Ba₃CsIr₆O₁₉ (space group R3, No. 146) by r2SCAN -> largest atomic moment 0.41 μB, magnetisation 0.00 T, size of the spin polarisation at Fermi level 0.00 %, lead of parallel spins over the best other order -8 meV per magnetic atom
F₄H₁₀Ni₁₂O₁₆Zn (space group Cm, No. 8) by r2SCAN+U (remark: the magnetic order is undecided) -> largest atomic moment 1.75 μB, magnetisation 0.13 T, lead of parallel spins over the best other order -52 meV per magnetic atom
hafnon (hafnium silicate) by r2SCAN+rVV10 -> density 6.99 g/cm³, energy above competing phases -50 meV/atom, cohesive energy 7.33 eV/atom; vs measured: density 7 g/cm³ (hafnon, zircon type)
ferric molybdate (space group Ia3̄d, No. 230) by r2SCAN+U -> formation energy -1.79 eV/atom; vs measured: Fe2Mo3O12 (P21/c): formation enthalpy -702 kcal/mol (298 K)